Ga2 S1 Se1 (space group Cm, #8), two-dimensional structure, 1-layer slab by TASK (remark: doubtful) → ionization energy 6.2 eV
Ge1 Mn2(10-10) surface (space group P-62m, #189), d_slab = 22.3 Å by DFT (r2SCAN) → work function 4.2 eV
TiVNi2SiGe3 (space group C2/m) by DFT (PBEsol) → volume 13 Å³/atom
P2 Ru4 Y1 (space group P4_2/mnm, #136), substitutional copper on the ruthenium site, site fraction 1/16 by hybrid DFT (HSE06) → density of states within about 0.4 eV of the Fermi level 0.482 states/eV per atom